Simulation summary

- BaPdP2O7 [C2/m]: G0W0 with the Bethe-Salpeter equation (from r²SCAN) theoretical optical gap by G0W0 and the Bethe-Salpeter equation 1.60 eV, energy of the lowest direct exciton by G0W0 and the Bethe-Salpeter equation 1.64 eV, theoretical binding energy of the exciton that the optical gap counts 2.91 eV
- Ni2Cr2Ti2O9 [P-3c1, #165], temperature: 300: r²SCAN+U (remark: without scattering by spins) lattice thermal conductivity in its best direction at 300 K by the Boltzmann equation in r2SCAN+U 11.00 W/(m K), mean lattice thermal conductivity with one isotope of each element at 300 K by the Boltzmann equation in r2SCAN+U 10.80 W/(m K), lattice thermal conductivity along a at 300 K by the Boltzmann equation in r2SCAN+U 11.00 W/(m K), lattice thermal conductivity along b at 300 K by the Boltzmann equation in r2SCAN+U 11.00 W/(m K), lattice thermal conductivity along c at 300 K by the Boltzmann equation in r2SCAN+U 10.02 W/(m K)
- SnF3 [R-3, #148]: r²SCAN+rVV10 binding energy of the indirect exciton with the ions' screening 0.4399 eV, binding energy of the lowest exciton with the ions' screening 0.4399 eV, radius of the lowest exciton with the ions' screening 3.2 Å, share by which the ions weaken the binding of the lowest exciton, be it direct or indirect 51 %, phonon energy under which nine tenths of the ions' screening lies 73 meV
- Bi17As2 [R3, #146]: r²SCAN+rVV10 volume 34.2 Å³ per atom